Q: What does HSE06@PBE give for monoclinic SnWO₅ (No. 6)?
A: The computed minimum direct band gap is 2.671 eV.

Q: What does GW (G0W0@PBE) give for WZ AlAs?
A: The computed minimum direct band gap is 2.438 eV.
When AlAs (zinc blende, F-43m) is measured, the smallest direct gap is 3.03 eV (300 K).

Task: estimate the HSE06@PBE result for GeO2 (C2/c).
Answer: computed minimum direct band gap 4.865 eV
When GeO2 (rutile, P42/mnm) is measured, the band gap is 4.68 eV.

Q: What does HSE06@PBE give for Na2CO3 (P63/mmc) (+4.5% biaxial strain in the (0001) plane, other dimensions held)?
A: The computed minimum direct band gap is 4.731 eV.